Calculated properties

We ran r2SCAN meta-GGA on oxygen vacancy with 2 incorporated hydrogen atoms near the interface of amorphous HfO$_2$ on amorphous InGaZn$_4$O$_7$ (within non-crystalline InGaZn$_4$O$_7$, 1.8 Å from interface no. 1) (remark: one site in one model; a lower structure may be missing; the passivant doesn't stay bonded at the defect; not checked against measurements) and found that its E$_b$ (positive = bound) vs. 2 isolated interstitial H atoms 5.8 Å into a-InGaZn$_4$O$_7$, E$_F$ at the VBM of a-InGaZn$_4$O$_7$ is 0.79 eV and its dissociation energy into 2 separate interstitial H atoms 5.8 Å into amorphous InGaZn$_4$O$_7$ (positive if bound), Fermi level at the conduction band minimum of amorphous InGaZn$_4$O$_7$ is 0.79 eV.